Simulation summary

r²SCAN+rVV10 predicts that the reaction La-O + HCl → La-Cl + H-O of one molecule with one La-O bond in glassy La$_2$O$_3$ (product state at one 2.33 Å bond chosen for a low-energy transition state, attacked La bonded to 5 O, leaving O bonded to 3 La at 104° and 141° to that bond) (remark: a learned potential made the glass; other bonds change too; the molecule falls apart with no barrier; the attacked bond doesn't fully break) has a distance from the attacked La to the leaving O of 2.48 Å, a distance from the attacked La to the molecule's Cl of 3.24 Å, a distance from the molecule's Cl to the transferred H of 2.33 Å and a distance from the leaving O to the transferred H of 0.98 Å.